Computed values

[r2SCAN] layered hexagonal (held flat) AlN with Be on 25% of the cation sites and Si on 25% of the cation sites, stress-free, one quasi-random Al24Be12Si12N48 cell (remark: not checked against measurements): lattice constant a = 3.146 Å, c-axis length = 4.220 Å
[rev-vdW-DF2] Co(iPr-dad)2 adsorbed on Si-terminated CoSi2(111) precovered with 6.1 Co per nm², 1.49 nm² cell, iPr-dad: 1,4-diisopropyl-1,4-diazabutadiene: length of the Co–C bond in the adsorbed state = 2.08 Å, length of the Co–H bond in the adsorbed state = 1.67 Å, length of the C–H bond in the adsorbed state = 1.19 Å, max. Co-N bond length (adsorbate) = 1.95 Å
[HSE06] HfZrO4 [Pc], F on O's site next to Sc on Hf's site, polar orthorhombic phase, Hf and Zr in alternate (001) planes, charge -1, spin 1/2, on the O site with 2 Hf and 1 Zr at a mean 2.11 Å, about C1 symmetry, nucleus: O with 2 Hf at 2.03 to 2.16 Å and 1 Zr at 2.12 Å, 3.51 Å from the atom with the most spin: ¹⁷O hyperfine coupling (A_xx + A_yy + A_zz)/3 = -22.2 MHz, A_dip(¹⁷O) (A∥ = A_iso + 2A_dip) = -3.40 MHz, oxygen-17 quadrupole coupling constant (QCC) = 1.75 MHz, asymmetry of the EFG tensor = 0.47, N↑ − N↓ in the atom's Voronoi cell = 0.052 electrons, atomic s spin population ρ_s (PAW sphere) = 0.002 electrons
[HSE06] beta-gallium(III) oxide [C2/m], defect pair of a Ca dopant on a Ga site and a Fe dopant on a Ga site, most favourable atomic arrangement for each defect charge (remark: the supercell may bias an open shell's anisotropy; not checked against measurements): ΔE_f (q = 0) at a hydrostatic volume change ΔV/V_0 = -1.5% = 189 meV, ΔE_f (q = 0) at a hydrostatic volume change ΔV/V_0 = +1.5% = -192 meV, E_form(ε_biax = -2%) − E_form(ε_biax = 0), (001) plane, q = 0 = 416 meV, E_form(ε_biax = +2%) − E_form(ε_biax = 0), (001) plane, q = 0 = -469 meV, formation energy relative to the unstrained crystal at -1% strain under [100] uniaxial stress, defect charge 0 = 79 meV, formation energy relative to the unstrained crystal at +1% strain under [100] uniaxial stress, defect charge 0 = -83 meV
[r2SCAN] O impurity at the Sigma 11 (113) symmetric tilt boundary about [11̄0] in fcc Ag, energetically preferred interstitial position, 0.70 nm² of boundary area per solute atom (remark: this method missed its lab check): segregation energy relative to an interstitial site in bulk Ag (negative = favorable segregation) = -0.47 eV
[PBEsol (partly with r2SCAN force constants) + T-matrix] m-hafnia, Mg interstitial defect, q = +2 (remark: not checked against measurements; the defect's scattering is probably a little low; a charged defect's resonance can depend on the cell's size; the host's anharmonic force constants fit less well than usual): ν_res, lowest resonant scattering frequency of phonons, sharp or broad, from phase shifts = 2.6 THz
[ωB97M-V/SMD//B3LYP-D4] aqueous Ga(OH)₂(H₂O)-PH₂ + H₃PO₄ reaction (Ga–P cleavage, GaP cluster model), plus 2 explicit H2O, etchant conc. 1 M, route beginning with attachment of the incoming group to the metal (remark: this method missed its lab check; in ωB97M-V/SMD it lies below a neighboring minimum, so is no barrier from that side; includes the metal's uptake of water; the metal may hold too few waters): ΔG(separated reactants → Ga-P cleavage TS3) at 25 °C = -24.8 kJ mol⁻¹
[r2SCAN+rVV10] hydroxylated α-Al2O3(0001), with 15.3 bridging OH per nm², reaction O-H* + B(NMe2)3 → O-B(NMe2)2* + HNMe2 (first ligand exchange), 1.37 nm² cell (remark: charges from the smooth valence density): AIM charge of the reacting O atom in the transition structure = -1.53 e, AIM charge of the reacting H atom in the transition structure = 0.57 e, AIM charge of the reacting B atom in the transition structure = 2.21 e, AIM charge of the reacting N atom in the transition structure = -1.39 e